First-principles data

Ta2C [P-3m1], Sn migration by the vacancy mechanism, on Ta's site, paired with a vacancy of Ta / optB86b-vdW on r2SCAN geometries (remark: not checked against measurements) / solute–vacancy binding enthalpy at 0 K (positive when the pair is bound) 1.36 eV
reaction Si2H6* → 2 SiH3* on Si-terminated tetragonal WSi2(112) precovered with 4.8 CH3 per nm², surface cell area 1.24 nm² / harmonic transition-state theory on RPBE//rev-vdW-DF2 (remark: the barrier may be too high, as the path starts above the reactants' lowest state; the layer rearranges into a higher form than its reference, and a lower one may exist) / log₁₀(k_−1/s⁻¹), reverse step, per site with θ = 1 for each reacting adsorbate, T = 300 °C 0.8 / log10 of the probability of reaction per impinging gas molecule at 300 °C, provided the layer does not block it -29.2
non-crystalline In-Zn oxide of metal composition In:Zn = 1:3, In atom (with a share of the trapped electrons; neighbours O at 2.19, 2.23, 2.28, 2.35 and 2.39 Å; nearest metal Zn at 2.67 Å; 1.93 Å from the defect) at an O vacancy holding one H (charge -1; as H on metal; the missing O was bonded to 2 In and 2 Zn; nearest metals Zn at 1.9 Å, In at 1.9 Å, Zn at 2.1 Å, In at 2.4 Å and Zn at 2.7 Å) / r2SCAN ΔSCF (remark: not checked against measurements; a learned potential made the glass; it may ionize in a larger cell; metals trap two of the electrons, and in HSE06 such forms are almost never as stable as charge +1; without the cell's charged background, about 0.2 eV higher per unit of positive charge) / ΔBE(In 3d) relative to the In mean in the defect-free film -0.43 eV
oxidative attack of H2O2 on the Si–Si bond of the SiGe model cluster Si(OH)3-Si(SiH3)(GeH3)2 in aqueous solution, extra explicit H2O: 3, etchant: 1 mol/L, reaction type: multistep oxidation / ωB97M-V/SMD//B3LYP-D4 (remark: this method missed its lab check) / electronic energy of the pre-reaction complex with respect to the separated reactants -50.0 kJ mol⁻¹ / relative electronic energy of TS1 (Si–O formation and H transfer, separated reactants set to zero) 4.2 kJ mol⁻¹ / electronic energy of the intermediate adduct with respect to the isolated reactants 1.4 kJ mol⁻¹ / electronic energy of the second transition state relative to the separated reactants (Si-O forms, Si-Si breaks, O-O breaks and 2 H transfers) 31.1 kJ/mol / ΔE_elec of the product complex vs. separated reactants -573.2 kJ mol⁻¹